Simulation summary

LAK on r2SCAN geometries gives an O atom (bonded to 2 Ga and 2 Zn; 3.45 Å from the defect) at an O vacancy holding two H (charge +2; as one H on metal and a hydroxyl; the missing O was bonded to 2 In and 1 Zn; nearest metals In at 1.8 Å, Zn at 2.5 Å, Zn at 2.7 Å, In at 2.8 Å and Zn at 3.2 Å) in amorphous indium gallium zinc oxide with an atomic ratio of In:Ga:Zn = 2:1:2 (remark: such values missed their lab check; a learned potential made the glass; the structure isn't a minimum in HSE06; includes a lasting rearrangement of the glass) a C_Q (e²qQ/h) of ¹⁷O of -3.00 MHz.

PBEsol ΔSCF on r2SCAN+rVV10 geometries predicts that a surface Hf atom (bonded to 6 O, and to O of the adsorbate; 1.6 Å below the adsorbate-free surface's top heavy atom) beside the adsorbed product of the step O-Zr(C5H5)(NMe2)2* + H2O → O-Zr(C5H5)(NMe2)(OH)* + HNMe2 (earlier: ZrCp(NMe2)3 binds at O-H and loses NMe2 as HNMe2) on hydroxylated monoclinic HfO2(-111), with 2.3 terminal OH and 2.3 bridging OH per nm² (coverage 0.76 per nm²) (remark: its lab check passed, but had no case like this; the product may have lower forms; less sure for a transition metal in a compound) has a Hf 4f7/2 CLS relative to the substrate component of 0.15 eV.

HSE06 ΔSCF on r2SCAN+rVV10 geometries gives a C atom (bonded to 3 H and Al) of intact adsorbed AlMe2(OiPr) on clean β-Si3N4(0001) surface (coverage 0.67 per nm²) (remark: not checked against measurements; the surface is metastable, as it has a lower form; at best metastable, as a reacted form is lower) a core-level C 1s binding-energy shift (relative to C bonded to 3 H and Al in gaseous AlMe2(OiPr), 1.95 Å from its heavy neighbour) of 0.67 eV.

r2SCAN+rVV10 predicts that a shorted FeCAP made of (001)-oriented Pca21 Hf0.5Zr0.5O2 and W(110) electrodes (8 cation planes thick, ordered alloy, bcc W strained to fit the film, abrupt single-domain model, polarization counted from cubic fluorite, polarized from bottom to top, with one added O atom between cation planes 6 and 7 from the bottom, one per 79 Å², neutral cell, planes counted from the interface that the polarization points away from) (remark: not checked against measurements; the added atom left the layer that it was put in) has an avg. cation Bader charge, cation plane no. 7 of 2.66 e and an avg. cation Bader charge, cation plane no. 8 of 2.36 e.

DFT-r2SCAN gives the N-N pair (interstitial N) in Co (Fm-3m) (108-site supercell, 4.31 Å apart, sharing no host neighbours, each N beside 6 Co) (remark: not checked against measurements; r2SCAN overstates cobalt's moment) a binding energy (positive for attraction) of 0.031 eV.

DFT-r2SCAN gives an O atom (bonded to 3 Ga; to 3 Ga and 1 Zn without the defect; 2.89 Å from the defect) at an O vacancy (charge 0; the missing O was bonded to 3 Ga; nearest metals Ga at 1.6 Å, Ga at 1.7 Å, Ga at 2.1 Å, Zn at 2.8 Å and Ga at 3.0 Å) in amorphous gallium zinc oxide with an atomic Ga:Zn ratio of 5:1 (remark: not checked against measurements; a learned potential made the glass; with the core hole its sign may differ) an initial-state O 1s core-level binding energy shift relative to the O average in the defect-free film of 0.36 eV and a defect-induced initial-state shift in the O 1s binding energy of the same atom of -0.37 eV.

LAK on r2SCAN geometries gives an H atom (neighbours Zn at 1.73 Å (which has 3 O), In at 1.97 Å (5 O); nearest O at 2.64 and 2.91 Å) at interstitial H (charge -1; as H on metal; nearest metals Zn at 1.7 Å, In at 2.0 Å, In at 2.8 Å, Zn at 3.1 Å and Ga at 3.4 Å) in amorphous indium gallium zinc oxide with an atomic ratio of In:Ga:Zn = 1:1:2 (remark: such values missed their lab check, which had only other elements; a learned potential made the glass; usually not the lowest form at this charge) a NQCC C_Q for ²H of 0.062 MHz and an asymmetry parameter η of the electric field gradient tensor of 0.19.

r2SCAN+rVV10 predicts that the reaction Si-O + HF → Si-F + H-O of one molecule with one Si-O bond in amorphous Y2Si2O7 (at one 1.64 Å bond picked as typical, with the attacked Si bonded to 4 O, and the leaving O to 2 Si at an angle of 134° to the bond, in the product) (remark: a learned potential made the glass) has a Si···O separation of the attacked centre and the leaving atom of 3.06 angstrom, a separation between the Si under attack and the incoming molecule's F of 1.61 angstrom, a separation between the incoming molecule's F and the transferred H of 2.29 angstrom and a separation between the departing oxygen and the hydrogen being transferred of 0.98 angstrom.

PBEsol ΔSCF on HSE06 geometries gives an O atom (bonded to 2 Si at 1.62 to 1.64 Å with an angle of 167°; 3.8 Å from the defect's centre; 1.1 Å into the amorphous SiO2 from the interface) at a Si dangling bond (backed by three Si, a model of the Pb1 centre) with added Br (charge 0; at the interface) in a stack of SiO2 on Si(001) (remark: atoms' shifts narrowly missed their lab check; one small model of the interface) a core-level shift (CLS) of O 1s from its mean binding energy inside the pristine (defect-free) amorphous SiO2 of -0.69 eV, an initial-state component of the O 1s binding-energy shift, referenced to the average peak position inside the pristine a-SiO2 of 0.22 eV and a screening contribution to the O 1s binding-energy shift with respect to the average inside the a-SiO2 without the defect of -0.91 eV.

HSE06-D3(BJ)//r2SCAN+rVV10 predicts that the etch step (*Si)2(*SiH)SiH + H2O2(g) → (*Si)2SiH(OH) + *SiH(OH) (H2O2 breaking the Si-Si dimer bond; biaxially strained by -2%) on H/Si(100)-(2×1) with H-Si-Si-H dimers (1.14 nm² cell) (remark: not checked against measurements) has an adsorption energy E_ads before reaction (negative = exothermic) of -0.21 eV and an energy of the product state with respect to the non-interacting reactants of -5.09 eV.

optB88-vdW//rev-vdW-DF2 gives SiH2CH3 on Si-terminated Mo3Si(110) with 17.7 preadsorbed Si atoms per nm² (1.35 nm² cell) (remark: the same calculation in rev-vdW-DF2 missed its lab check on clean surfaces; the search may have missed a lower arrangement of the layer) a ΔEf (vs. CH4(g), SiH4(g), H2(g)) of -0.39 eV and a weakening of adsorption relative to the clean surface (positive if weaker) of 0.50 eV.

DFT-PBEsol gives diffusion of the pair of substitutional S and a vacancy on Si sites along the Σ11 (113)[1-10] symmetric tilt grain boundary in fluorite NiSi2 (remark: not checked against measurements) a migration energy barrier in the [1-10] direction of 1.64 eV, a migration energy barrier in the [33-2] direction of 2.51 eV, a lowest-direction migration energy relative to bulk of 0.24 eV and a migration barrier in the easiest direction minus the bulk's, plus the segregation energy of -0.98 eV.

harmonic transition-state theory on rev-vdW-DF2 gives the reaction CoH(PF3)4* → Co(PF3)4* + H* on Co/Si-terminated CoSi(100) precovered with 5.1 CH3 per nm² (1.56 nm² cell) (remark: this method missed its lab check on clean surfaces' barriers; it may split as it lands; the barrier may be too high, as the path starts above the reactants' lowest state; may be too fast, as any rise to the separated fragments isn't counted) a log10 of the rate constant of the forward reaction in s⁻¹ at 200 °C of 6.4, a log10 of the rate constant of the forward reaction in s⁻¹ at 300 °C of 7.4 and a log10 of the rate constant of the forward reaction in s⁻¹ at 400 °C of 8.2.

HSE06 on r2SCAN geometries gives a Zn atom (bonded to 5 O; to 4 O without the defect; 2.22 Å from the defect) at interstitial H (charge -1; as a hydroxyl; nearest metals Zn at 2.2 Å, In at 2.4 Å, In at 2.6 Å, Zn at 2.7 Å and Zn at 2.8 Å) in amorphous indium gallium zinc oxide with an atomic ratio of In:Ga:Zn = 2:1:3 (remark: such values missed their lab check; a learned potential made the glass; it may ionize in a larger cell; metals trap two of the electrons, and in HSE06 such forms are almost never as stable as charge +1) an electric quadrupole interaction constant C_Q(⁶⁷Zn) of -16.5 MHz.

DFT (LDA) gives polar orthorhombic (Pca21) Hf0.5Zr0.5O2 with Mg on 6.25% of the cation sites and compensating vacancies on 3.12% of the O sites ((111) film at +2% biaxial strain, one quasi-random Hf15Zr15Mg2O62 cell, uniform polarization reversal with oxygen crossing the cation planes, through Pbcm) (remark: the same calculation in r2SCAN+rVV10 missed its lab check; real films switch at far lower fields) a theoretical intrinsic coercivity from the steepest slope of the polarization-reversal path, forward of 22.7 MV/cm and an ideal coercive field from the steepest point of the switching energy profile, backward of 16.7 MV/cm.

harmonic transition-state theory on RPBE//rev-vdW-DF2 gives the reaction MoH2(EtCp)2* + H* → MoH(EtCp)2* + H2* on Mo(110) precovered with 9.1 H per nm² (1.75 nm² cell) (remark: an adsorbate's ring lies on the surface, and has nearly left its metal; the barrier may be too high, as the path starts above the reactants' lowest state; may be too fast, as any rise to the separated fragments isn't counted) a log10 of the forward rate constant in s⁻¹ at 200 °C, per site at unit coverages of -11.8, a log10 of the forward rate constant in s⁻¹ at 300 °C, per site at unit coverages of -7.4 and a log10 of the forward rate constant in s⁻¹ at 400 °C, per site at unit coverages of -4.3.

rev-vdW-DF2 gives outward hopping of atomic P at the Ru(10-10) facet (1.4 P atoms/nm², from its most stable site 2.15 to 4.3 Å deep to that on the surface) (remark: not checked against measurements; metastable, as a structure with a displaced host atom lies over 1 eV lower; the saddle leads to a state with a displaced host atom; not the effective barrier, as the route passes a lower minimum that would trap the atom) a transition-state energy relative to the initial state, excluding zero-point energy of 0.00 eV.

DFT-r2SCAN predicts that a Zn atom (bonded to 4 O; 2.86 Å from the defect) at interstitial H (charge -1; as H on metal; nearest metals In at 1.8 Å, In at 1.9 Å, Zn at 2.9 Å, In at 3.0 Å and In at 3.2 Å) in amorphous In-Zn oxide (In:Zn = 2:1) (remark: not checked against measurements; a learned potential made the glass; usually not the lowest form at this charge; without the cell's charged background, about 0.2 eV higher per unit of positive charge; with the core hole its sign may differ) has an initial-state Zn 1s core-level binding energy shift relative to the Zn average in the defect-free film of 0.20 eV and a defect-induced initial-state shift in the Zn 1s binding energy of the same atom of 0.03 eV.

r2SCAN+rVV10 gives Si2H6 on pristine hexagonal wurtzite ZnO(10-10) (coverage 0.75 per nm², intact) (remark: at best metastable, as a reacted form is lower in r2SCAN+rVV10) a min. d(H–Zn), adsorbate H to surface Zn of 1.98 angstrom, a largest Δr(Si–H) upon adsorption of 0.033 angstrom and a largest adsorption-induced change in Si-Si bond length of 0.001 angstrom.

DFT-r2SCAN predicts that Sb on Hf's site in HfZrO4 (Pc) (net spin 0 μB at charge -3 and 1 μB at charge -4, in a metastable form at charge -4) (remark: one charge is never the lowest (negative U); the same atoms are lower as another defect; one charge would lose its carrier to a band; such barriers missed their lab check, and real ones can be far lower) has an electron capture barrier Eb (classical, CCD, initial charge state q = -3) of 0.50 eV.

spin-polarized r2SCAN+rVV10 on geometries relaxed without spin predicts that (001)-oriented polar orthorhombic Hf0.5Zr0.5O2 (space group Pca2_1) between short-circuited tantalum-terminated TaC(111) electrodes (8 cation planes thick, ordered alloy, rock-salt TaC strained to fit the film, abrupt single-domain model, polarization counted from cubic fluorite) (remark: the same calculation in r2SCAN+rVV10 missed its lab check; includes any change in the interface's bonding) has an n-type Schottky barrier for P away from the electrode relative to P toward it of -0.78 eV.

RPBE//rev-vdW-DF2 gives the reaction Mo((CH3)3CN)2* → Mo((CH3)3CN)* + (CH3)3CN* on Mo/Si-terminated tetragonal MoSi2(110) (remark: this method puts whole depositions too far uphill) a reaction energy at infinite separation of the adsorbed species of 0.62 eV.

DFT-r2SCAN predicts that an O atom (bonded to 3 In and 1 Ga at 2.03 to 2.65 Å) in amorphous indium gallium oxide with an atomic In:Ga ratio of 2:1 (defect-free, quenched sample 3) (remark: such values missed their lab check; a learned potential made the glass) has a C_Q (e²qQ/h) of ¹⁷O of 4.20 MHz and an asymmetry parameter η of the electric field gradient tensor of 0.25.

DFT-HSE06 gives a carbon dopant on an oxygen site in monoclinic ZrO2 (P21/c) (on the O site with 3 Zr neighbours at a mean 2.09 Å, net spin 2 μB at charge +2 and 1 μB at charge +1, in a metastable form at charge +1) (remark: one charge is never the lowest (negative U); the spin is unsure) a (2+/1+) level relative to the valence band maximum of 3.03 eV and a (2+/1+) level's depth below the conduction band minimum of 2.26 eV.

DFT-r2SCAN gives the O atom (of those within 4 Å) whose 1s level changes most at an O vacancy holding two H (charge 0) in amorphous indium gallium zinc oxide with an atomic ratio of In:Ga:Zn = 1:3:2 (remark: such values missed their lab check; a learned potential made the glass; some sites aren't minima in HSE06; some sites include a lasting rearrangement of the glass) a site-averaged magnitude of C_Q for ¹⁷O (8 sites) of 4.22 MHz, a ¹⁷O NMR quadrupolar coupling magnitude abs(C_Q), lowest of 8 sites of 2.69 MHz, a maximum magnitude of the ¹⁷O quadrupolar coupling constant C_Q over 8 sites of 5.46 MHz and a standard deviation (1σ) of the magnitude of the ¹⁷O quadrupolar coupling constant C_Q over 8 sites of 1.01 MHz.

ωB97X-D3(BJ) gives gaseous Sn(hmds)(OH)⁺ (doublet, cation of: (bis(trimethylsilyl)amido)(hydroxo)tin) a charge on the Sn atom from Hirshfeld population analysis (HPA) of 0.62 e, a Hirshfeld group charge of the hmds ligand of 0.57 e, a Hirshfeld charge on the hydroxyl group of -0.18 e, a Hirshfeld atomic spin population of tin of 0.02, a Hirshfeld spin population on the bis(trimethylsilyl)amido ligand of 0.96 and a Hirshfeld spin on the coordinated OH group of 0.02.

optB88-vdW//rev-vdW-DF2 predicts that the surface reaction SiBr3CH3* → SiBr2CH3* + Br* over ZrSi2(021), Si-terminated, axes c < a < b (remark: not checked against measurements) has a reaction energy at infinite separation of the adsorbed species of -1.64 eV.

PBEsol on HSE06 geometries gives a calcium dopant on an aluminum site adjacent to a calcium dopant on an aluminum site in wurtzite AlN (charge -1, spin 1/2, about Cs symmetry, nucleus: N with 4 Al at 1.88 to 1.91 Å, 2.89 Å from the atom with the most spin, mean of 2 alike) an isotropic part of the nitrogen-14 hyperfine tensor of 0.46 MHz, a ¹⁴N dipolar HFCC A_dip (A∥ = A_iso + 2A_dip) of 1.12 MHz, an e²Qq/h (¹⁴N) of -0.33 MHz and a spin-up minus spin-down electron count in the atom's Voronoi cell of 0.019 electrons.

PBEsol ΔSCF on r2SCAN+rVV10 geometries predicts that a surface Ti atom (bonded to 6 O; 1.4 Å below the adsorbate-free surface's top heavy atom) beside the adsorbed product of the step O-Ti(OEt)3* + H2O → O-Ti(OH)(OEt)2* + EtOH (earlier: Ti(OEt)4 monomer binds at O-H and loses OEt as EtOH) on hydroxylated anatase TiO2(001), with 4.7 terminal OH per nm² (coverage 0.78 per nm²) (remark: its lab check passed, but had no case like this; the real surface's full reconstruction is left out; the product may have lower forms; less sure for a transition metal in a compound) has a Ti 2p3/2 CLS relative to the substrate component of -0.36 eV.

LAK on r2SCAN geometries predicts that MgZnO2 in space group Pmc2₁ doped to 1.3×10²¹ cm⁻³ with In on the Mg sublattice (6.25% of sites) (ordered alloy, periodic array of neutral dopants, at the undoped r2SCAN lattice, no spin-orbit coupling) (remark: not checked against measurements) has a v_doped/v_undoped (band velocity at the Fermi surface, supercell folding corrected) of 0.93, a Bloch character of the unfolded band at the Fermi energy of 74 %, a contribution of indium orbitals to the band on the Fermi surface (FS) of 20 % and a fraction of the band on the replaced host atom prior to doping, at the Fermi surface of 0.6 %.

RPBE predicts that tantalum diffusion along the CSL heterointerface of Rh(111) and O-terminated low-quartz SiO2(0001) (matched at 13:4 surface cells, rotated by 13.9°, SiO2 strained by -1.5% and -1.5%) (remark: the same calculation in r2SCAN missed its lab check; an idealized interface; metastable, as the host can rebuild around the defect) has a segregation energy referenced to the solute's lowest-energy site in bulk Rh (negative values favor segregation) of -2.44 eV.

DFT-PBEsol predicts that the band of the Al-O stretch of OH bonded to two Al (mixed with the rock of CH3 bonded to Si; antisymmetric Si-C stretch of CH3 bonded to Si; one mode per cell) at the reacting site before the step O-SiMe3* + ZnEt2 → O-ZnEt* + SiMe3Et (earlier: SiMe3(NMe2) binds at O-H and loses NMe2 as HNMe2) on hydroxylated α-Al2O3(0001) slab bearing 15.3 bridging OH per square nanometer of surface (1.4 nm² cell) (remark: not checked against measurements) has a surface-normal component of the infrared intensity per cell of 2.0 km/mol.